Within G0W0@ωB97X-D3(BJ)//ωB97X-D3(BJ), gaseous AsCl2(NiPr2) (name: dichloro(diisopropylamino)arsine) is found to have a binding energy of occupied level 1 (counted from the highest, with levels of like energy grouped) of 8.8 eV, a binding energy of occupied level 2 (counted from the highest, with levels of like energy grouped) of 10.0 eV, a binding energy of occupied level 3 (counted from the highest, with levels of like energy grouped) of 10.9 eV, a binding energy of occupied level 4 (counted from the highest, with levels of like energy grouped) of 11.5 eV, a binding energy of occupied level 5 (counted from the highest, with levels of like energy grouped) of 11.5 eV and a binding energy of occupied level 6 (counted from the highest, with levels of like energy grouped) of 11.8 eV.
Within G0W0@ωB97X-D3(BJ)//ωB97X-D3(BJ), gaseous SnCl2I (name: dichloroiodotin) (remark: not checked against measurements) is found to have a binding energy of occupied level 1 (counted from the highest, with levels of like energy grouped) of 9.3 eV, a binding energy of occupied level 2 (counted from the highest, with levels of like energy grouped) of 10.4 eV, a binding energy of occupied level 3 (counted from the highest, with levels of like energy grouped) of 10.6 eV, a binding energy of occupied level 4 (counted from the highest, with levels of like energy grouped) of 11.6 eV, a binding energy of occupied level 5 (counted from the highest, with levels of like energy grouped) of 11.8 eV and a binding energy of occupied level 6 (counted from the highest, with levels of like energy grouped) of 12.0 eV.
gaseous Si2H5 (name: disilanyl radical) was studied in G0W0@ωB97X-D3(BJ)//ωB97X-D3(BJ) (remark: not checked against measurements), where its binding energy of occupied level 1 (counted from the highest, with levels of like energy grouped) equals 8.5 eV, its binding energy of occupied level 2 (counted from the highest, with levels of like energy grouped) equals 11.0 eV, its binding energy of occupied level 3 (counted from the highest, with levels of like energy grouped) equals 11.3 eV, its binding energy of occupied level 4 (counted from the highest, with levels of like energy grouped) equals 12.5 eV, its binding energy of occupied level 5 (counted from the highest, with levels of like energy grouped) equals 12.8 eV and its binding energy of occupied level 6 (counted from the highest, with levels of like energy grouped) equals 13.2 eV.
gaseous La(vinyl)Cl2 (name: dichloro(vinyl)lanthanum) was studied in G0W0@ωB97X-D3(BJ)//ωB97X-D3(BJ) (remark: not checked against measurements), where its binding energy of occupied level 1 (counted from the highest, with levels of like energy grouped) equals 9.7 eV, its binding energy of occupied level 2 (counted from the highest, with levels of like energy grouped) equals 10.9 eV, its binding energy of occupied level 3 (counted from the highest, with levels of like energy grouped) equals 11.2 eV, its binding energy of occupied level 4 (counted from the highest, with levels of like energy grouped) equals 11.7 eV, its binding energy of occupied level 5 (counted from the highest, with levels of like energy grouped) equals 14.4 eV and its binding energy of occupied level 6 (counted from the highest, with levels of like energy grouped) equals 16.1 eV.
Within G0W0@ωB97X-D3(BJ)//ωB97X-D3(BJ), gaseous SeF6 (name: selenium hexafluoride) is found to have a binding energy of occupied level 1 (counted from the highest, with levels of like energy grouped) of 16.1 eV, a binding energy of occupied level 2 (counted from the highest, with levels of like energy grouped) of 17.0 eV, a binding energy of occupied level 3 (counted from the highest, with levels of like energy grouped) of 17.6 eV and a binding energy of occupied level 4 (counted from the highest, with levels of like energy grouped) of 18.8 eV.
Within G0W0@ωB97X-D3(BJ)//ωB97X-D3(BJ), gaseous AlCl2(NEtMe) (name: dichloro(ethylmethylamido)aluminium) is found to have a binding energy of occupied level 1 (counted from the highest, with levels of like energy grouped) of 9.1 eV.
Within G0W0@ωB97X-D3(BJ)//ωB97X-D3(BJ), gaseous AsO2(OH) (name: hydroxodioxoarsenic) is found to have a binding energy of occupied level 1 (counted from the highest, with levels of like energy grouped) of 12.3 eV, a binding energy of occupied level 2 (counted from the highest, with levels of like energy grouped) of 12.8 eV, a binding energy of occupied level 3 (counted from the highest, with levels of like energy grouped) of 13.4 eV, a binding energy of occupied level 4 (counted from the highest, with levels of like energy grouped) of 14.5 eV, a binding energy of occupied level 5 (counted from the highest, with levels of like energy grouped) of 15.4 eV and a binding energy of occupied level 6 (counted from the highest, with levels of like energy grouped) of 15.8 eV.
Within G0W0@ωB97X-D3(BJ)//ωB97X-D3(BJ), gaseous ScH(NMe2)2 (name: bis(dimethylamido)hydridoscandium) (remark: not checked against measurements) is found to have a binding energy of occupied level 1 (counted from the highest, with levels of like energy grouped) of 8.2 eV, a binding energy of occupied level 2 (counted from the highest, with levels of like energy grouped) of 8.4 eV, a binding energy of occupied level 3 (counted from the highest, with levels of like energy grouped) of 9.2 eV, a binding energy of occupied level 4 (counted from the highest, with levels of like energy grouped) of 10.9 eV, a binding energy of occupied level 5 (counted from the highest, with levels of like energy grouped) of 12.8 eV and a binding energy of occupied level 6 (counted from the highest, with levels of like energy grouped) of 13.1 eV.
Within G0W0@ωB97X-D3(BJ)//ωB97X-D3(BJ), gaseous Co(CO)2(NO)(OH2) (name: aquadicarbonyl(nitrosyl)cobalt) (remark: not checked against measurements; spin-contaminated) is found to have a binding energy of occupied level 1 (counted from the highest, with levels of like energy grouped) of 7.7 eV, a binding energy of occupied level 2 (counted from the highest, with levels of like energy grouped) of 7.8 eV, a binding energy of occupied level 3 (counted from the highest, with levels of like energy grouped) of 8.3 eV, a binding energy of occupied level 4 (counted from the highest, with levels of like energy grouped) of 8.5 eV, a binding energy of occupied level 5 (counted from the highest, with levels of like energy grouped) of 8.7 eV and a binding energy of occupied level 6 (counted from the highest, with levels of like energy grouped) of 9.1 eV.
Within G0W0@ωB97X-D3(BJ)//ωB97X-D3(BJ), gaseous InH2I (name: dihydridoiodoindium) is found to have a binding energy of occupied level 1 (counted from the highest, with levels of like energy grouped) of 9.5 eV.
Within G0W0@ωB97X-D3(BJ)//ωB97X-D3(BJ), gaseous Ga(C5Me5) (name: (pentamethylcyclopentadienyl)gallium) is found to have a binding energy of occupied level 1 (counted from the highest, with levels of like energy grouped) of 7.9 eV.
gaseous SeCl3 (name: selenium trichloride) was studied in G0W0@ωB97X-D3(BJ)//ωB97X-D3(BJ) (remark: not checked against measurements), where its binding energy of occupied level 1 (counted from the highest, with levels of like energy grouped) equals 9.6 eV, its binding energy of occupied level 2 (counted from the highest, with levels of like energy grouped) equals 10.9 eV, its binding energy of occupied level 3 (counted from the highest, with levels of like energy grouped) equals 11.2 eV, its binding energy of occupied level 4 (counted from the highest, with levels of like energy grouped) equals 11.6 eV, its binding energy of occupied level 5 (counted from the highest, with levels of like energy grouped) equals 11.9 eV and its binding energy of occupied level 6 (counted from the highest, with levels of like energy grouped) equals 12.1 eV.
gaseous BCl(OH2) (name: aquachloroboron) was studied in G0W0@ωB97X-D3(BJ)//ωB97X-D3(BJ), where its binding energy of occupied level 1 (counted from the highest, with levels of like energy grouped) equals 10.6 eV, its binding energy of occupied level 2 (counted from the highest, with levels of like energy grouped) equals 11.7 eV, its binding energy of occupied level 3 (counted from the highest, with levels of like energy grouped) equals 13.9 eV, its binding energy of occupied level 4 (counted from the highest, with levels of like energy grouped) equals 14.4 eV, its binding energy of occupied level 5 (counted from the highest, with levels of like energy grouped) equals 17.9 eV and its binding energy of occupied level 6 (counted from the highest, with levels of like energy grouped) equals 17.9 eV.
gaseous ZnMe(nPr) (name: methyl(propyl)zinc) was studied in G0W0@ωB97X-D3(BJ)//ωB97X-D3(BJ), where its binding energy of occupied level 1 (counted from the highest, with levels of like energy grouped) equals 9.1 eV.
Within G0W0@ωB97X-D3(BJ)//ωB97X-D3(BJ), gaseous AlH2(NMe3) (name: dihydrido(trimethylamine)aluminium) (remark: not checked against measurements) is found to have a binding energy of occupied level 1 (counted from the highest, with levels of like energy grouped) of 6.4 eV, a binding energy of occupied level 2 (counted from the highest, with levels of like energy grouped) of 9.9 eV, a binding energy of occupied level 3 (counted from the highest, with levels of like energy grouped) of 10.1 eV, a binding energy of occupied level 4 (counted from the highest, with levels of like energy grouped) of 10.9 eV, a binding energy of occupied level 5 (counted from the highest, with levels of like energy grouped) of 11.1 eV and a binding energy of occupied level 6 (counted from the highest, with levels of like energy grouped) of 12.8 eV.
gaseous C5F12 (name: perfluoropentane) was studied in G0W0@ωB97X-D3(BJ)//ωB97X-D3(BJ), where its binding energy of occupied level 1 (counted from the highest, with levels of like energy grouped) equals 13.2 eV, its binding energy of occupied level 2 (counted from the highest, with levels of like energy grouped) equals 14.7 eV, its binding energy of occupied level 3 (counted from the highest, with levels of like energy grouped) equals 15.5 eV, its binding energy of occupied level 4 (counted from the highest, with levels of like energy grouped) equals 16.1 eV, its binding energy of occupied level 5 (counted from the highest, with levels of like energy grouped) equals 16.4 eV and its binding energy of occupied level 6 (counted from the highest, with levels of like energy grouped) equals 16.8 eV.
gaseous SnFI (name: fluoroiodotin) was studied in G0W0@ωB97X-D3(BJ)//ωB97X-D3(BJ), where its binding energy of occupied level 1 (counted from the highest, with levels of like energy grouped) equals 9.7 eV.
Within G0W0@ωB97X-D3(BJ)//ωB97X-D3(BJ), gaseous AlMe3 (name: trimethylaluminium (TMA)) is found to have a binding energy of occupied level 1 (counted from the highest, with levels of like energy grouped) of 10.1 eV.
gaseous MoCpBr2 (name: dibromo(cyclopentadienyl)molybdenum) was studied in G0W0@ωB97X-D3(BJ)//ωB97X-D3(BJ) (remark: not checked against measurements), where its binding energy of occupied level 1 (counted from the highest, with levels of like energy grouped) equals 7.6 eV, its binding energy of occupied level 2 (counted from the highest, with levels of like energy grouped) equals 8.2 eV, its binding energy of occupied level 3 (counted from the highest, with levels of like energy grouped) equals 9.2 eV, its binding energy of occupied level 4 (counted from the highest, with levels of like energy grouped) equals 9.2 eV, its binding energy of occupied level 5 (counted from the highest, with levels of like energy grouped) equals 9.5 eV and its binding energy of occupied level 6 (counted from the highest, with levels of like energy grouped) equals 10.0 eV.